Computed values

Ca5Ag4 (C2/m) by r2SCAN meta-GGA -> plasma frequency ω_p 3.80 eV, √⟨v_F²⟩ 5.05 ×10⁵ m/s, interconnect figure of merit ρλ 19.2 ×10⁻¹⁶ Ω m², minimum plasma frequency 3.41 eV, maximum plasma frequency 4.24 eV, figure of merit ρλ along the optimal transport axis 16.4 ×10⁻¹⁶ Ω m²
Y4Mg5Zr (P4/mmm) by r2SCAN meta-GGA -> plasma frequency ω_p 2.46 eV, √⟨v_F²⟩ 2.72 ×10⁵ m/s, interconnect figure of merit ρλ 24.4 ×10⁻¹⁶ Ω m², minimum plasma frequency 2.36 eV, maximum plasma frequency 2.51 eV, figure of merit ρλ along the optimal transport axis 23.9 ×10⁻¹⁶ Ω m²
Sc6ZrS8 (#225) by r2SCAN meta-GGA -> plasma frequency ω_p 4.39 eV, √⟨v_F²⟩ 5.30 ×10⁵ m/s, interconnect figure of merit ρλ 14.8 ×10⁻¹⁶ Ω m²
V2WFe (P4/mmm) by r2SCAN meta-GGA -> plasma frequency ω_p 4.93 eV, √⟨v_F²⟩ 4.48 ×10⁵ m/s, interconnect figure of merit ρλ 10.1 ×10⁻¹⁶ Ω m², minimum plasma frequency 4.86 eV, maximum plasma frequency 4.97 eV, figure of merit ρλ along the optimal transport axis 9.66 ×10⁻¹⁶ Ω m²
IrCu3 (#166) by r2SCAN meta-GGA -> plasma frequency ω_p 6.61 eV, √⟨v_F²⟩ 6.45 ×10⁵ m/s, interconnect figure of merit ρλ 8.56 ×10⁻¹⁶ Ω m², minimum plasma frequency 5.64 eV, maximum plasma frequency 7.05 eV, figure of merit ρλ along the optimal transport axis 7.80 ×10⁻¹⁶ Ω m²
Zr2Pd4Pt (#12) by r2SCAN meta-GGA -> plasma frequency ω_p 3.61 eV, √⟨v_F²⟩ 4.97 ×10⁵ m/s, interconnect figure of merit ρλ 20.3 ×10⁻¹⁶ Ω m², minimum plasma frequency 3.19 eV, maximum plasma frequency 3.88 eV, figure of merit ρλ along the optimal transport axis 18.0 ×10⁻¹⁶ Ω m²
Mg2PtAu4 (#139) by r2SCAN meta-GGA -> plasma frequency ω_p 3.83 eV, √⟨v_F²⟩ 7.39 ×10⁵ m/s, interconnect figure of merit ρλ 29.2 ×10⁻¹⁶ Ω m², minimum plasma frequency 2.25 eV, maximum plasma frequency 4.42 eV, figure of merit ρλ along the optimal transport axis 23.8 ×10⁻¹⁶ Ω m²
Li3CeU2S6 (#12) by r2SCAN meta-GGA -> plasma frequency ω_p 0.97 eV, √⟨v_F²⟩ 2.48 ×10⁵ m/s, interconnect figure of merit ρλ 144 ×10⁻¹⁶ Ω m², minimum plasma frequency 0.55 eV, maximum plasma frequency 1.21 eV, figure of merit ρλ along the optimal transport axis 88.4 ×10⁻¹⁶ Ω m²
YZn4 (#139) by r2SCAN meta-GGA -> plasma frequency ω_p 6.34 eV, √⟨v_F²⟩ 7.62 ×10⁵ m/s, interconnect figure of merit ρλ 9.77 ×10⁻¹⁶ Ω m², minimum plasma frequency 6.28 eV, maximum plasma frequency 6.38 eV, figure of merit ρλ along the optimal transport axis 9.47 ×10⁻¹⁶ Ω m²
Pd8Ga (#139) by r2SCAN meta-GGA -> plasma frequency ω_p 5.59 eV, √⟨v_F²⟩ 3.77 ×10⁵ m/s, interconnect figure of merit ρλ 7.45 ×10⁻¹⁶ Ω m², minimum plasma frequency 5.36 eV, maximum plasma frequency 6.02 eV, figure of merit ρλ along the optimal transport axis 6.69 ×10⁻¹⁶ Ω m²
Co2Ni7Pt2 (#12) by r2SCAN meta-GGA -> plasma frequency ω_p 5.09 eV, √⟨v_F²⟩ 3.29 ×10⁵ m/s, interconnect figure of merit ρλ 8.74 ×10⁻¹⁶ Ω m², minimum plasma frequency 4.80 eV, maximum plasma frequency 5.44 eV, figure of merit ρλ along the optimal transport axis 7.80 ×10⁻¹⁶ Ω m²
PdAgZn3 (#11) by r2SCAN meta-GGA -> plasma frequency ω_p 7.44 eV, √⟨v_F²⟩ 11.2 ×10⁵ m/s, interconnect figure of merit ρλ 10.2 ×10⁻¹⁶ Ω m², minimum plasma frequency 5.54 eV, maximum plasma frequency 8.41 eV, figure of merit ρλ along the optimal transport axis 8.06 ×10⁻¹⁶ Ω m²